DFT results

Q: What does RPBE//r²SCAN+rVV10 give for the etch step (*O)3SiF + CHF3(g) → (*O)2SiF2 + *OCHF2 (CHF3 breaking the Si-O back bond) on SiO2(101) surface in the α-cristobalite phase with a silanol number of 4.9 OH/nm² (single silanols) (1.63 nm² slab model) (remark: not checked against measurements)?
A: The adsorption energy before reaction (negative if bound) is 0.07 eV and the reaction energy (from the separated reactants to the product) is 1.29 eV.

Q: What does r²SCAN+rVV10 give for the reaction Si3H8(g) → SiH(SiH3)2* + H* (dissociative adsorption) at the two atoms of the upper terrace's last dimer (bare Si and bare Si) on otherwise H-passivated Si(001)-2×1 surface with rebonded SB steps (lateral cell area of 4.73 nm²) (remark: not checked against measurements)?
A: The adsorption energy before reaction (negative if bound) is -0.45 eV and the reaction energy (from the separated reactants to the product) is -2.52 eV.